Si vacancy near the nitrided SiO2/4H-SiC interfaces on both polar faces, 5.8 Å into the 4H-SiC from interface 1, the Si face, (0001), of 4H-SiC against nitrided SiO2, at a site bonded to 4 C by HSE06 (remark: one site in one model; the defect moves or rebonds away from this site; includes a wider rearrangement of the stack; this method missed its lab check) → U_eff = E(q+1) + E(q−1) − 2E(q) at q = +1 0.62 eV, U_eff = E(q+1) + E(q−1) − 2E(q) at q = 0 0.13 eV